Computed values

Compound, Symmetry, System, Theory, Remark, Result
HZO (HfZrO₄), No. 7, "substitutional Co impurity at the Hf site (Co(Hf)), polar orthorhombic phase, Hf and Zr in alternate (001) planes, charge +1, spin 1, about C1 symmetry", DD-PBE0 on HSE06 geometries, "a lower, rearranged state exists; the ground state is unsure", net spin magnetization summed over all Co sites 1.07 electrons; net spin magnetization summed over all Hf sites -0.01 electrons; net spin magnetization summed over all O sites 0.93 electrons; net spin magnetization summed over all Zr sites 0.00 electrons
gaseous Cr(CO)4(PH3), -, name: tetracarbonyl(phosphine)chromium, binary-encounter-Bethe (BEB) theory on Hartree-Fock orbitals with an ωB97M-V threshold, not checked against measurements; its ionization threshold is unsure, maximum total electron-impact ionization cross section 18.3 Å²; E(σ_max) for electron-impact ionization 90 eV
"one H atom on free-standing monolayer 1H-WS2 with two S vacancies, one in each face and as close as they can be", -, -, RPBE-D3(0) on r2SCAN+rVV10 geometries, "r2SCAN+rVV10 missed the one such barrier measured; only between two bound sites, not for getting free; leaving the opening costs more; partly strain, at r2SCAN+rVV10's lattice constant", barrier to cross the sheet from the site where it first adsorbs 0.59 eV
wet-chemical oxidation of the Ge-Ge bond in a GeH₂(GeH₃)-GeH₃ cluster representing germanium by aqueous HO₂⁻, -, "4 further explicit waters, etchant at 1 mol/L, one-step oxidation", r2SCAN-D4/SMD//B3LYP-D4, this method missed its lab check; the change with temperature is unreliable; ωB97M-V's barriers for Ge and SiGe are far above those from measured etch rates, log10(k_Eyring/s⁻¹) per bond at 80 °C with 1 mol/L etchant -0.7